Calculated properties

AlFe4Zr (F-43m, #216) was studied in r2SCAN, where its Young's modulus equals 180 GPa.

Rb2S3Tc (C2/m, #12) was studied in r²SCAN+rVV10, where its hole mass (at 8° from the normal to the bc plane) equals 1.6 m_e and its hole mass (at 8° from c) equals 31 m_e.

AuMoNi2 (P4/mmm, #123) was studied in r2SCAN, where its field gradient Vzz (Au) equals 12.6 ×10²¹ V/m², its field gradient's asymmetry (Au) equals 0.00, its quadrupole coupling size (Au) equals 167 MHz and its highest NQR line (Au) equals 83.5 MHz.

Within r²SCAN+SOC, AgCoPd2 (P4/mmm, #123) is found to have a magnetic anisotropy constant of 2.27 MJ/m³ and a magnetic anisotropy energy of 0.84 meV per magnetic atom.

Fe4MnTi5 (P4/mmm, #123) was studied in r²SCAN+SOC, where its orbital moments (spins along c, Mn) equals 0.013 μB and its orbital moments (spins along a, Mn) equals 0.013 μB.

La3Hg2 (I4/mmm) was studied in r2SCAN, where its field gradient Vzz (Hg) equals -6.44 ×10²¹ V/m², its field gradient's asymmetry (Hg) equals 0.00, its quadrupole coupling size (Hg) equals 60.2 MHz and its highest NQR line (Hg) equals 30.1 MHz.

The Mössbauer signal from 197Au nuclei in AlAu6Ba2Zn (R-3m, #166) was studied in r2SCAN, where its quadrupole splitting (Au) equals -2.31 mm/s, its field gradient Vzz (Au) equals -21.4 ×10²¹ V/m² and its field gradient's asymmetry (Au) equals 0.33.

Within r2SCAN, AuEuIn4 (Cmcm, #63) is found to have a field gradient Vzz (Au) of 3.41 ×10²¹ V/m² and a field gradient's asymmetry (Au) of 0.16.

Within r²SCAN with HSE06 band edges, an Al-for-Ge substitution (Al_Ge) in ordered Sn0.875Ge0.125O2 (Immm, #71) (in the growth that favours it most) (remark: further charges may be stable) is found to have a formation energy with Fermi level at valence band top (charge 0) of 1.79 eV and a formation energy with Fermi level at valence band top (charge -1) of 2.71 eV.

Within HSE06+SOC, ordered AgTe0.5SeS0.5 (Cc, #9) is found to have a undoped Seebeck coefficient (600 K) of -31 μV/K.

Within r2SCAN, O24P6Sn3W (R3, #146) (at 300 K) is found to have a frequency below which heat is carried (90%) of 187 cm-1.

Li on Hf's site in Li2HfO3 (C2/c) was studied in r²SCAN with HSE06 band edges, where its transition level above valence band (-2/-3) equals 1.93 eV and its transition level below conduction band (-2/-3) equals 4.09 eV.

Within r²SCAN+SOC, WMoCo6 (Pmm2) is found to have an orbital moments (spins along c, W) of 0.014 μB and an orbital moments (spins along b, W) of 0.001 μB.

Within r2SCAN, NiPtV (Pmmm, #47) is found to have an elastic constant (C11) of 392 GPa.

CMnO5 (P1, #1) was studied in HSE06, where its sizes of the largest moments within atomic spheres (Mn) equals 4.12 μB and its sizes of the largest moments within atomic spheres (O) equals 0.58 μB.

A F-for-Se substitution (F_Se) in As4Ga4HgSe (R3m, #160) was studied in HSE06, where its transition level above valence band (+1/-1) equals 0.77 eV and its transition level below conduction band (+1/-1) equals 0.21 eV.

Within r2SCAN, AgIrS3Sn (Cmcm, #63) is found to have a quadrupole coupling size (Ir) of 256 MHz and a highest NQR line (Ir) of 146 MHz.

A Cl-for-O substitution (Cl_O) in aluminium tantalate (I41md, #109) (site 8b at 0 0.2 0.25) was studied in r²SCAN with HSE06 band edges (remark: further charges may be stable), where its relaxation energy (hole capture at charge 0) equals 1.03 eV.

Within HSE06+SOC, AsTeSe3 (P21/m) is found to have a undoped Seebeck coefficient (second, 300 K) of 0 μV/K, a undoped Seebeck coefficient (second, 600 K) of -1 μV/K and a undoped Seebeck coefficient (second, 900 K) of 0 μV/K.

Within HSE06, Cs2H6MnRb (I4/mmm, #139) is found to have a calculated least direct gap of 0.80 eV.

Al8Co4Sc (I4/mmm, #139) was studied in r2SCAN, where its mean Bader basin volume (Sc) equals 11.3 Å³, its mean Bader basin volume (Co) equals 22.3 Å³ and its mean Bader basin volume (Al) equals 9.6 Å³.

CsHg2 (Imma, #74) was studied in r2SCAN, where its quadrupole coupling size (Hg) equals 87.3 MHz and its highest NQR line (Hg) equals 48.6 MHz.

The Mössbauer signal from 197Au nuclei in AuCsSe3Si (C2/m, #12) was studied in r²SCAN+rVV10, where its quadrupole splitting (Au) equals -5.56 mm/s, its field gradient Vzz (Au) equals -52.3 ×10²¹ V/m² and its field gradient's asymmetry (Au) equals 0.06.

H6Na4Ru (R-3c, #167) (at 300 K) was studied in r2SCAN, where its lattice thermal conductivity equals 2.8 W/(m K), its isotopically pure lattice thermal conductivity equals 2.8 W/(m K) and its lattice thermal diffusivity equals 1.4 mm²/s.

Ir2MgNi (C2/m, #12) was studied in r²SCAN+SOC, where its orbital moments (spins along [1 0 0.94], Ni) equals 0.047 μB, its orbital moments (spins along [1 0 0.94], Ir) equals 0.011 μB, its orbital moments (spins along b, Ni) equals 0.015 μB and its orbital moments (spins along b, Ir) equals 0.052 μB.

Within r²SCAN+SOC, Br6Cd2Mn (P-31m, #162) is found to have an orbital moments (spins along [0 0.23 1], Mn) of 0.012 μB and an orbital moments (spins along [0 1 −0.28], Mn) of 0.012 μB.

Ir2MnTi (P4/mmm, #123) was studied in r2SCAN, where its field gradient Vzz (Ir) equals 15.0 ×10²¹ V/m², its field gradient's asymmetry (Ir) equals 0.33, its quadrupole coupling size (Ir) equals 296 MHz and its highest NQR line (Ir) equals 151 MHz.

Within a learned potential, non-crystalline Sb21Se79 (at.%) (remark: the network and its density may be an artifact of the potential) is found to have a mean coordination of 2.271.

Within HSE06+SOC, CuNa2P (Cmcm, #63) is found to have a undoped carriers of each sign (600 K) of 1.1e+14 per cm³.

Within r²SCAN+SOC, B4Mn2Ta (Immm, #71) is found to have an orbital moments (spins along a, Ta) of -0.014 μB, an orbital moments (spins along a, Mn) of 0.040 μB and an orbital moments (spins along b, Ta) of -0.008 μB.

Within r²SCAN with HSE06 band edges, a La-for-Ba substitution (La_Ba) in double perovskite Ba2InO6Sb (in the growth that favours it most) (remark: further charges may be stable) is found to have a formation energy with Fermi level at valence band top (charge +1) of -2.49 eV and a formation energy with Fermi level at valence band top (charge 0) of 0.12 eV.

AgO8PdS2 (C2/m, #12) (at 300 K) was studied in r2SCAN, where its frequency below which heat is carried (50%) equals 62 cm-1.